When a surface Zn atom (bonded to 2 F and 2 O, and to O of the adsorbate; 1.0 Å below the adsorbate-free surface's top heavy atom) beside reacted hexafluoroacetylacetone (enol) (split into C5HF6O2 (on Zn) and H (on O)) on fluorinated wurtzite ZnO(10-10) with 11.9 F per nm² (areal coverage of 0.75 per square nanometer) is calculated with r2SCAN+rVV10 (remark: the surface is metastable, as it has a lower form; other products may be lower), the bond length Zn-F is 1.94 Å, the shortest bond length Zn-O is 2.07 Å, the longest bond length Zn-O is 2.15 Å and the bond length Zn-O (to the adsorbate) is 2.13 Å.